According to RPBE, the sodium chloride NaCl [Fm-3m] (stretched along [100], otherwise unconstrained) (remark: not checked against measurements; in r2SCAN an instability sets in before the peak) has an engineering strain corresponding to the ideal tensile strength of 14.4 %.